When the point defect As_{P}^{0} in Rb2AsP2 (space group Fmmm) (50-atom simulation cell) is calculated with HSE06, the calculated widest gap near the Fermi level is 1.267 eV and the calculated gap between filled and empty levels is 1.267 eV.

We ran r2SCAN on the point defect Te_{S} (site 3 of 5) in ordered Mg0.125Zn0.875S0.625Se0.375 (space group Cm) (site fraction 1/10) and found that its calculated widest gap near the Fermi level is 1.873 eV and its calculated gap between filled and empty levels is 1.873 eV.

We ran HSE06 on the point defect v_{Y}^{0} in a sheet of YSiTe3 (40-atom simulation cell) and found that its calculated widest gap near the Fermi level is 1.151 eV, its net spin moment of the cell is 3 μB and its largest spin moment on one atom is 0.246 μB.

When the point defect v_{Te}^{0} (site 5 of 6) in Mg3Cd2HgTe6 (space group Cm) (36-atom simulation cell) is calculated with GW (G0W0@r2SCAN), the calculated widest gap near the Fermi level is 2.306 eV and the calculated gap between filled and empty levels is 2.306 eV.

We ran PBEsol on the point defect Te_{Ag}^{0} in AgAlSiTe4 (space group I-4) (35-atom simulation cell) (remark: doubtful) and found that its calculated widest gap near the Fermi level is 0.327 eV.

When ordered Sn0.4375Ge0.5625 (space group P1) is calculated with HSE06, the calculated widest gap near the Fermi level is 0.214 eV and the calculated gap between filled and empty levels is 0.214 eV.

We ran HSEsol on NaNiF3 (space group Cmcm) (remark: not the ground state) and found that its calculated widest gap near the Fermi level is 5.825 eV, its calculated gap between filled and empty levels is 5.825 eV and its largest spin moment on one atom is 1.779 μB. In experiments on NaNiF3 (perovskite, Pnma), the ordered moment is 2.2 μB (for Ni, neutron diffraction).

We ran HISS on Ba2V3O9 (space group P21) (remark: doubtful) and found that its calculated widest gap near the Fermi level is 4.136 eV.